[r2SCAN] ordered Zn₀.₅Hg₀.₅S (Cm): CBM effective mass = 0.12 m0
[LDA] Ge₄SOSeTe (Pm): CBM effective mass = 0.38 m0
[PBEsol] ScGa₃O₆ (R-3): CBM effective mass = 0.34 m0
[LDA] Ba4I7Cl (Pm): CBM effective mass = 0.54 m0